Calculated properties

Task: estimate the r2SCAN result for orthorhombic Co3RhFe2Ga2 in Fmmm.
Answer: mean distance from Rh to its 8 nearest neighbours 2.507 Å

Task: estimate the r2SCAN result for monoclinic Nb10CoRh in C2/m.
Answer: mean distance from Rh to its 8 nearest neighbours 2.782 Å and mean distance from Co to its 8 nearest neighbours 2.773 Å

Q: What does PBEsol give for orthorhombic Gd3Pd2Rh4In3 in Imm2?
A: The mean distance from Rh to its 8 nearest neighbours is 2.869 Å.